Calculated properties

a-GaZnO (Ga:Zn = 1:5), Zn atom (bonded to 4 O at 1.90 to 2.12 Å), melt-quench model no. 5, without defects
functional: r2SCAN
remark: such values missed their lab check; a learned potential made the glass
quadrupole coupling C_Q of ⁶⁷Zn: 23.9 MHz
field-gradient asymmetry η: 0.61

a-InZnO (In:Zn = 1:3), Zn atom (bonded to 3 O; 3.85 Å from the defect) at interstitial H (charge -1; as H on metal; nearest metals Zn at 1.6 Å, In at 1.9 Å, Zn at 2.4 Å, Zn at 3.1 Å and Zn at 3.4 Å)
functional: r2SCAN
remark: such values missed their lab check; a learned potential made the glass; usually not the lowest form at this charge
quadrupole coupling C_Q of ⁶⁷Zn: 44.4 MHz
field-gradient asymmetry η: 0.65

a-InZnO (In:Zn = 1:2), Zn atom (bonded to 5 O; 3.95 Å from the defect) at an O vacancy (charge 0; the missing O was bonded to 3 Zn; nearest metals Zn at 1.5 Å, Zn at 1.7 Å, Zn at 1.7 Å, Zn at 2.9 Å and Zn at 3.2 Å)
functional: HSE06 on r2SCAN geometries
remark: such values missed their lab check; a learned potential made the glass; the sign means little, as η is near 1
quadrupole coupling C_Q of ⁶⁷Zn: 12.6 MHz

amorphous In-Ga-Zn oxide (In:Ga:Zn = 1:4:1), Zn atom (bonded to 4 O at 1.92 to 2.04 Å), defect-free, quenched sample 6
functional: HSE06 on r2SCAN geometries
remark: such values missed their lab check; a learned potential made the glass
quadrupole coupling C_Q of ⁶⁷Zn: -22.9 MHz

amorphous oxide with a metal composition of In:Ga:Zn = 3:1:1, Zn atom (bonded to 5 O; 2.54 Å from the defect) at interstitial H (charge -1; as a hydroxyl; nearest metals Ga at 2.4 Å, Zn at 2.5 Å, In at 2.6 Å, In at 2.8 Å and In at 2.9 Å)
functional: HSE06 on r2SCAN geometries
remark: such values missed their lab check; a learned potential made the glass; it may ionize in a larger cell; metals trap two of the electrons, and in HSE06 such forms are almost never as stable as charge +1; includes a lasting rearrangement of the glass
quadrupole coupling C_Q of ⁶⁷Zn: -15.6 MHz

amorphous oxide with a metal composition of In:Ga:Zn = 2:1:1, Zn atom (bonded to 4 O; 3.10 Å from the defect) at an O vacancy (charge +2; the missing O was bonded to 1 In and 2 Ga; nearest metals Ga at 1.7 Å, Ga at 2.2 Å, In at 2.3 Å, Zn at 3.1 Å and In at 3.3 Å)
functional: HSE06 on r2SCAN geometries
remark: such values missed their lab check; a learned potential made the glass; includes a lasting rearrangement of the glass
quadrupole coupling C_Q of ⁶⁷Zn: 46.1 MHz

underdense amorphous InGaZnO₄ of density 5.53 g/cm³, Zn atom (with a share of the trapped electrons; neighbours O at 1.98 and 1.98 Å; H at 1.94 Å; nearest metal Ga at 2.49 Å; 1.23 Å from the defect) at an O vacancy holding one H (charge -1; as H on metal; the missing O was bonded to 1 Ga and 2 Zn; nearest metals Zn at 1.2 Å, Zn at 1.8 Å, Ga at 1.9 Å, Zn at 3.3 Å and Ga at 3.8 Å)
functional: HSE06 on r2SCAN geometries
remark: such values missed their lab check; a learned potential made the glass; it may ionize in a larger cell; metals trap two of the electrons, and in HSE06 such forms are almost never as stable as charge +1
quadrupole coupling C_Q of ⁶⁷Zn: 19.4 MHz
field-gradient asymmetry η: 0.03

a-GaZnO (Ga:Zn = 1:2), Zn atom (bonded to 4 O; 3.53 Å from the defect) at interstitial H (charge -1; as H on metal; nearest metals Ga at 1.5 Å, Ga at 2.6 Å, Zn at 2.9 Å, Zn at 3.0 Å and Ga at 3.1 Å)
functional: HSE06 on r2SCAN geometries
remark: such values missed their lab check; a learned potential made the glass; usually not the lowest form at this charge; includes a lasting rearrangement of the glass
quadrupole coupling C_Q of ⁶⁷Zn: 15.9 MHz

a-GaZnO (Ga:Zn = 2:1), Zn atom (bonded to 4 O; 3.96 Å from the defect) at an O vacancy (charge 0; the missing O was bonded to 3 Ga; nearest metals Ga at 1.4 Å, Ga at 1.9 Å, Ga at 2.7 Å, Zn at 3.2 Å and Ga at 3.5 Å)
functional: r2SCAN
remark: such values missed their lab check; a learned potential made the glass; the sign means little, as η is near 1
quadrupole coupling C_Q of ⁶⁷Zn: -16.9 MHz
field-gradient asymmetry η: 0.91

a-InZnO (In:Zn = 1:5), Zn atom (bonded to 4 O; 2.90 Å from the defect) at interstitial H (charge -1; as a hydroxyl; nearest metals Zn at 2.3 Å, Zn at 2.3 Å, Zn at 2.6 Å, In at 2.6 Å and In at 2.6 Å)
functional: LAK on r2SCAN geometries
remark: such values missed their lab check; a learned potential made the glass; metals trap two of the electrons, and in HSE06 such forms are almost never as stable as charge +1
quadrupole coupling C_Q of ⁶⁷Zn: -8.5 MHz

amorphous oxide with a metal composition of In:Ga:Zn = 5:1:6, Zn atom (neighbours O at 1.91, 1.93, 1.95 and 2.05 Å; nearest metal Ga at 3.00 Å; 3.68 Å from the defect) at interstitial H (charge +1; as a hydroxyl; nearest metals Zn at 2.4 Å, Ga at 2.5 Å, In at 2.7 Å, In at 2.7 Å and In at 3.0 Å)
functional: HSE06 on r2SCAN geometries
remark: such values missed their lab check; a learned potential made the glass; includes a lasting rearrangement of the glass
quadrupole coupling C_Q of ⁶⁷Zn: 20.6 MHz
field-gradient asymmetry η: 0.46

a-GaZnO (Ga:Zn = 5:1), Zn atom (bonded to 4 O; 3.88 Å from the defect) at an O vacancy holding one H (charge +1; as H on metal; the missing O was bonded to 3 Ga; nearest metals Ga at 1.6 Å, Ga at 1.9 Å, Ga at 2.3 Å, Ga at 3.2 Å and Ga at 3.6 Å)
functional: HSE06 on r2SCAN geometries
remark: such values missed their lab check; a learned potential made the glass; includes a lasting rearrangement of the glass
quadrupole coupling C_Q of ⁶⁷Zn: -24.3 MHz

a-InZnO (In:Zn = 1:1), Zn atom (bonded to 4 O at 1.90 to 2.02 Å), melt-quench model no. 7, without defects
functional: HSE06 on r2SCAN geometries
remark: such values missed their lab check; a learned potential made the glass
quadrupole coupling C_Q of ⁶⁷Zn: 15.0 MHz

amorphous oxide with a metal composition of In:Ga:Zn = 1:3:2, Zn atom (bonded to 5 O; 2.81 Å from the defect) at interstitial H (charge -1; as a hydroxyl; nearest metals Zn at 2.4 Å, Ga at 2.4 Å, In at 2.7 Å, Zn at 2.8 Å and Zn at 2.8 Å)
functional: LAK on r2SCAN geometries
remark: such values missed their lab check; a learned potential made the glass; metals trap two of the electrons, and in HSE06 such forms are almost never as stable as charge +1
quadrupole coupling C_Q of ⁶⁷Zn: -21.5 MHz

amorphous In-Ga-Zn oxide (In:Ga:Zn = 2:3:1), Zn atom (bonded to 5 O; 2.84 Å from the defect) at interstitial H (charge +1; as a hydroxyl; nearest metals Ga at 2.5 Å, Zn at 2.6 Å, Zn at 2.8 Å, In at 2.9 Å and In at 2.9 Å)
functional: r2SCAN
remark: such values missed their lab check; a learned potential made the glass
quadrupole coupling C_Q of ⁶⁷Zn: -13.2 MHz
field-gradient asymmetry η: 0.84

amorphous oxide with a metal composition of In:Ga:Zn = 1:1:4, Zn atom (bonded to 4 O at 1.94 to 2.12 Å), melt-quench model no. 5, without defects
functional: r2SCAN
remark: such values missed their lab check; a learned potential made the glass; the sign means little, as η is near 1
quadrupole coupling C_Q of ⁶⁷Zn: -12.1 MHz
field-gradient asymmetry η: 0.94